First-principles data

Within PBE+D3(BJ), ordered MoS₀.₅Se₁.₅ (P3m1) (biaxially strained by -0.75% in the (0001) plane) is found to have a cell parameter a of 3.221 Å and a c of 12.60 Å.
Within MACE-MPA-0 (machine-learned potential), TiGeO₄ (Pmn2₁) is found to have a volume per atom of 10.2 Å³/atom.